DFT results

We ran r2SCAN on a Ru substitutional on Sc in L12 Al3Sc (remark: not checked against measurements) and found that its relaxation volume is -7.1 Å³, its slope of the formation energy with tensile biaxial strain in the (001) plane (minimum over orientations) is 50 meV/%, its slope of the formation energy with tensile biaxial strain in the (001) plane (maximum over orientations) is 98 meV/%, its slope of the formation energy with tensile strain under uniaxial stress along [100] (minimum over orientations) is 1 meV/% and its slope of the formation energy with tensile strain under uniaxial stress along [100] (maximum over orientations) is 41 meV/%.

We ran ωB97M-V//ωB97X-D3(BJ) on the gas-phase ion-pair formation e⁻ + HfCl(OEt) → Hf(OEt)⁺ + Cl⁻ + e⁻ (remark: not checked against measurements; the spin-orbit correction may lower a closed shell slightly too much) and found that its thermochemical threshold energy at 0 K is 7.68 eV.

We ran transition-state theory on optB88-vdW//r2SCAN+rVV10 on the reaction Co(CO)3(NO) → Co(CO)2(NO)* + CO on amorphous SiO2 with a methylated surface, used as a model of SiOCH, having 2.8 Si-CH3 and 1.4 OH per square nanometer (1.45 nm² supercell, gas pressure 10 Pa) (remark: not checked against measurements; one patch of a glass that a learned potential made; the slab may have a lower form) and found that its Arrhenius activation energy of desorption of the gaseous product (250 °C) is 0.37 eV and its log10 of the rate constant of desorption of the gaseous product in s⁻¹ (250 °C) is 11.1.

We ran r2SCAN+rVV10 on wurtzite AlN with Li on 8.33% of the cation sites and P on 8.33% of the cation sites (stress-free, one quasi-random Al40Li4P4N48 cell, single domain) (remark: not checked against measurements) and found that its elastic constant C11 is 356 GPa, its elastic constant C12 is 125 GPa, its elastic constant C13 is 100 GPa, its elastic constant C33 is 296 GPa and its elastic constant C44 is 110 GPa.

When Ti-site S in free-standing TiS3 single layer is calculated with dielectric-dependent range-separated hybrid r2SCAN, the most stable charge with Fermi level in mid gap is 0.00 e, the highest stable charge is 1 e and the lowest stable charge is 0.00 e.

When the dissociation step *CH2C → *CH2 + *C on the Si-terminated (111) facet of NiSi2 is calculated with harmonic transition-state theory on optB88-vdW//rev-vdW-DF2 (remark: the same calculation in rev-vdW-DF2 missed its lab check on barriers; the surface itself rearranges; a much lower path may exist), the log10 of the forward rate constant in s⁻¹ (200 °C) is -12.7, the log10 of the forward rate constant in s⁻¹ (300 °C) is -8.1, the log10 of the forward rate constant in s⁻¹ (400 °C) is -4.9 and the log10 of the backward rate constant in s⁻¹ (300 °C, per site at unit coverages) is 3.1.

We ran binary-encounter-Bethe (BEB) theory on Hartree-Fock orbitals with an ωB97M-V threshold on gaseous CCl2I2 (name: dichlorodiiodomethane) (remark: not checked against measurements) and found that its peak total electron-impact ionization cross section is 17.6 Å² and its electron energy at the peak of the ionization cross section is 62 eV.

We ran ωB97M-V/C-PCM//B3LYP-D4 on Si-H bond oxidation by H2O2 in water (SiGe cluster model Si(GeH3)3-H) (stepwise oxidative pathway, 1 M etchant, 3 added explicit waters) (remark: this method missed its lab check; the change with temperature is unreliable) and found that its log10 of the Eyring rate per bond in s⁻¹ (80 °C, 1 mol/L of etchant) is -10.8.

We ran ωB97M-V//PBE0-D3(BJ) on the gas-phase reaction YCl3(CO) → YCl3 + CO (remark: not checked against measurements) and found that its bond dissociation enthalpy at 298 K is 55.9 kJ/mol, its Gibbs energy of reaction at 298 K and 1 bar is 18 kJ/mol, its Gibbs energy of reaction at 500 K and 1 bar is -9 kJ/mol and its Gibbs energy of reaction at 700 K and 1 bar is -36 kJ/mol.

When the reaction Ru(tmm)(CO)3 → Ru(tmm)(CO)2* + CO* (Ru(tmm)(CO)3 = tricarbonyl(trimethylenemethane)ruthenium) at a full inhibitor layer of butanal (bound by butanal → C4H7O* + ½ H2; 5.9 per nm²), less one molecule per cell, on bare molybdenum(110) (cell footprint 1.54 nm²) is calculated with rev-vdW-DF2//r2SCAN+rVV10 (remark: not checked against measurements; from a constrained structure, not a true saddle; the inhibitors move aside, over an unknown barrier; the top may be a constrained point on the way into the layer), the transition-state energy (relative to the separated reactants) is 2.10 eV and the shift of the transition-state energy by the inhibitor (inhibited less uninhibited surface, each at its best site) is 6.86 eV.

When (cyclopentadienyl)tris(dimethylamido)hafnium adsorbed on a full inhibitor layer of thiophene (bound by thiophene → C4H4S*; 2.7 per nm²) on bare tungsten(110) (1.48 nm² supercell, gas pressure 10 Pa) is calculated with transition-state theory on optB88-vdW//r2SCAN+rVV10 (remark: not checked against measurements; with estimated vibrations), the log10 of the equilibrium fractional coverage by the intact molecule, ignoring reactions (250 °C) is -5.2.

When Rh(acac) adsorbed on Si-terminated MnP-type RhSi(011) (axes b < a < c) (acac: acetylacetonate) is calculated with optB88-vdW//rev-vdW-DF2 (remark: the same calculation in rev-vdW-DF2 missed its lab check), the formation energy (against Rh(s), CH4(g), H2O(g) and H2(g)) is 3.32 eV.

We ran r2SCAN with a full core hole on an O atom (neighbours Ga at 1.82 Å (which has 5 O), In at 2.11 Å (6 O), In at 2.16 Å (5 O)) in amorphous oxide with a metal composition of In:Ga:Zn = 1:2:1 (quenched structure 1, no defects, broadening of 1 eV, energy axis shifted so the ZnO peak matches experiment) (remark: such values missed their lab check; a learned potential made the glass) and found that its onset of the O K-edge absorption (where the cross-section reaches 0.25 Mb) is 531.88 eV, its centroid of the O K-edge absorption (over 528 to 548 eV) is 538.81 eV, its peak energy of the O K-edge absorption (1st of 3 peaks) is 533.2 eV, its peak energy of the O K-edge absorption (2nd of 3 peaks) is 535.8 eV and its peak energy of the O K-edge absorption (3rd of 3 peaks) is 545.8 eV.

We ran HSE06 on Ge on Si's site next to a vacancy of Si in diamond cubic Si (Fd-3m) (charge -1, spin 3/2, about C3v symmetry, nucleus: Si with 3 Si at 2.35 to 2.37 Å and 1 Ge at 2.44 Å, 4.37 Å from the atom with the most spin, mean of 3 alike) (remark: the ground state is unsure; the isotropic part lacks core polarization) and found that its principal ²⁹Si hyperfine value (smallest in size) is -10.1 MHz, its principal ²⁹Si hyperfine value (middle in size) is -10.6 MHz and its principal ²⁹Si hyperfine value (largest in size) is -17.4 MHz.

When an isolated neutral Rb–Ag atom pair (lowest-lying state found, central collision (b = 0), energy in the centre-of-mass frame) is calculated with scalar-relativistic Hartree-Fock (remark: not checked against measurements), the distance of closest approach (at 1 eV) is 2.443 Å, the distance of closest approach (at 3 eV) is 2.135 Å, the distance of closest approach (at 10 eV) is 1.770 Å, the distance of closest approach (at 30 eV) is 1.465 Å, the distance of closest approach (at 100 eV) is 1.160 Å and the distance of closest approach (at 300 eV) is 0.918 Å.

We ran ωB97M-V//r2SCAN+rVV10 on the reaction O-[C3H9Si]* + HfCl4 → O-HfCl3* + [C3H9Si]Cl at a full inhibitor layer of (dimethylamino)trimethylsilane (bound by SiMe3(NMe2) + H* → SiC3H9* + C2H7N; 2.0 per nm²) on OH- and NH-terminated β-Si3N4(0001) (6.0 OH/nm², 6.0 NH/nm²) (cell footprint 1.50 nm²) (remark: not checked against measurements; the slab has a lower form) and found that its transition-state energy (relative to the separated reactants) is 1.23 eV, its activation barrier (from the adsorbed state) is 1.63 eV, its reaction energy (from the separated reactants to the adsorbed products) is 0.26 eV and its reaction energy (from the separated reactants to the separated products) is 0.51 eV.

We ran PBE0-D3(BJ)//ωB97X-D3(BJ) on the gas-phase dissociative electron attachment e⁻ + Rh(EtCp)(CO)2 → Rh(EtCp)(CO)⁻ + CO (remark: not checked against measurements) and found that its thermochemical threshold energy at 0 K is 0.96 eV.

When Rb3Au7 (#65) (DFT-r2SCAN optimised structure, a_0 < c_0 < b_0) is calculated with r2SCAN + SOC, the ballistic conductance per area (across the (001) plane) is 0.283 ×10¹⁵ S/m², the ballistic conductance per area (across the (100) plane) is 0.121 ×10¹⁵ S/m², the ballistic conductance per area (across the (010) plane) is 0.156 ×10¹⁵ S/m², the ballistic conductance per area (across the (110) plane) is 0.136 ×10¹⁵ S/m², the ballistic conductance per area (across the (101) plane) is 0.211 ×10¹⁵ S/m² and the ballistic conductance per area (across the (011) plane) is 0.256 ×10¹⁵ S/m².

When a S substitutional on N in wurtzite GaN (under the most favourable growth conditions for the dopant, Δμ_S = -1.28 eV and Δμ_N = -1.03 eV relative to the elemental phases) is calculated with r2SCAN with HSE06 band edges + a hydrogenic model with r2SCAN's band mass (remark: not converged with the cell's size; not checked against measurements), the formation energy with Fermi level at valence band top (charge 0) is 2.42 eV.

When the gas-phase reaction Al(CH3CH(CH3)O)(CH3)2 + SiH(OSiH3)3 → AlH(CH3CH(CH3)O)(CH3) + Si(CH3)(OSiH3)3 (second reactant: a molecular model of a hydride; surface modeled: silica) is calculated with r2SCAN-D4//ωB97X-D3(BJ) (remark: not checked against measurements), the activation enthalpy at 298 K (from separated reactants, singlet path) is 70.6 kJ/mol.

When La–Ti co-doped polar o-phase HfO2 (Pca2_1) with La on 12.5% and Ti on 6.25% of cation sites, compensated by vacancies on 3.12% of O sites (σ = 0, single SQS configuration, Hf26La4Ti2O62) is calculated with PBEsol (remark: not checked against measurements; the polar phase is strongly distorted; uncertain, as one strain is very soft), the Hill bulk modulus is 166 GPa and the Hill shear modulus is 62 GPa.

We ran HSE06 on the intralayer interstitial Ni_i in unsupported monolayer InSe (remark: not checked against measurements) and found that its binding energy of the free neutral atom to the sheet (positive if bound) is 2.44 eV.

When a supported Mn_2 cluster on bare c-TaN(100) with a distorted substrate is calculated with PBEsol (remark: a soft, vacancy-free slab, unlike the real crystal; the same calculation in r2SCAN+rVV10 missed its lab check; reactions weren't searched for, so a lower one may exist), the energy of a form that breaks surface bonds, relative to the lowest intact form is -0.47 eV.

We ran r2SCAN on polar orthorhombic (Pca21) Hf0.5Zr0.5O2 with Eu on 18.8% of the cation sites and compensating vacancies on 4.69% of the O sites (stress-free, one quasi-random Hf13Zr13Eu6O61 cell) (remark: not checked against measurements; the polar phase is strongly distorted; a more distorted form of the stress-free polar phase is lower) and found that its Hill bulk modulus is 193 GPa and its Hill shear modulus is 81 GPa.

When the gas-phase reaction HfCl4 + Si(OCH3)(OSiH3)3 → Hf(CH3O)Cl3 + SiCl(OSiH3)3 (second reactant: a molecular model of a methoxy group; surface modeled: silica) is calculated with CCSD(T)//ωB97X-D3(BJ) (remark: not checked against measurements), the reaction enthalpy at 298 K is 12.8 kJ/mol.

When a single adatom of Cu on Ta(110) with one quarter of its top-layer sites taken by Ir is calculated with transition-state theory on PBEsol with r2SCAN+rVV10's prefactor (remark: not checked against measurements; the added element's arrangement is assumed), the rate per path of hopping in the easiest direction (25 °C) is 1900 s⁻¹, the rate per path of hopping in the easiest direction (100 °C) is 120000 s⁻¹, the rate per path of hopping in the easiest direction (250 °C) is 1.4e+07 s⁻¹ and the rate per path of hopping in the easiest direction (400 °C) is 2e+08 s⁻¹.

When an O vacancy near the interface of amorphous Al2O3 on amorphous In3GaZn2O8 (5.2 Å into the amorphous Al2O3 from interface 1, at a site bonded to 4 Al) is calculated with r2SCAN (remark: one site in one model; one charge is only metastable; a nearby site is lower; a lower state of another sort isn't counted; a lower structure may be missing; the same calculation in HSE06 missed its lab check), the transition level above valence band of amorphous In3GaZn2O8 (+2/+1) is 2.94 eV and the transition level above valence band of amorphous In3GaZn2O8 (+2/0) is 2.64 eV.

When a Cl substitutional on C in zinc-blende SiC (3C polytype, charge +2, spin 1/2, about Td symmetry, nucleus: C with 4 Si at 1.88 to 1.89 Å, 3.27 Å from the atom with the most spin, mean of 12 alike) is calculated with PBEsol on HSE06 geometries (remark: the cell is far too small for this state), the isotropic ¹³C hyperfine coupling a is 2.72 MHz, the axial ¹³C hyperfine coupling b (A∥ = a + 2b) is -0.03 MHz and the net spin on the atom (in its Voronoi cell) is 0.003 electrons.

We ran HISS on oxygen vacancy in low-density amorphous InGaZnO4 (4.75 g/cm³) (remark: a learned potential made the glass; not checked against measurements) and found that its standard deviation over samples of the transition level (+2/0, between each charge's most stable site) is 0.10 eV.

We ran ωB97X-D3(BJ) on the reactant complex of the gas-phase addition MoO2I2 + N2H4 → MoO(NH2NH)(OH)I2 (singlet) and found that its H-N distance (bond that the reaction breaks) is 1.02 Å, its H-N Mayer bond order (bond that the reaction breaks) is 0.98, its Mo-N distance (bond that the reaction forms) is 2.26 Å, its Mo-N Mayer bond order (bond that the reaction forms) is 0.54, its H-O distance (bond that the reaction forms) is 2.51 Å and its H-O Mayer bond order (bond that the reaction forms) is 0.00.

We ran r2SCAN + harmonic transition-state theory on non-defect O atom near the interface of a-In2O3 with an a-HfO2 overlayer (0.0 Å into the amorphous HfO2 from interface 1, total charge +1, reaction: O-H → H on another O, sought towards the channel's middle) (remark: one path at one site in one model; may include a change elsewhere in the stack; only H's modes are counted, with one too many at the saddle; no tunnelling; not checked against measurements) and found that its kinetic isotope effect on the forward rate, hydrogen over deuterium (at 125 °C) is 1.1, its kinetic isotope effect on the forward rate, hydrogen over deuterium (at 400 °C) is 1.1, its kinetic isotope effect on the reverse rate, hydrogen over deuterium (at 125 °C) is 1.2 and its kinetic isotope effect on the reverse rate, hydrogen over deuterium (at 400 °C) is 1.1.

We ran r2SCAN+rVV10//rev-vdW-DF2 on CCCCC* → CCCC* + C* on Si-terminated tetragonal WSi2(112) (remark: the same calculation in rev-vdW-DF2 missed its lab check; the surface itself rearranges; the saddle has no imaginary mode on a rigid slab) and found that its activation barrier from the adsorbed reactant is 1.95 eV.